{"compound": "SrAu2AgGe", "space_group": "Imm2", "method": "DFT-LDA", "remark": "doubtful: it includes the strain energy of another functional's geometry", "ΔE_f [eV per atom]": -0.38}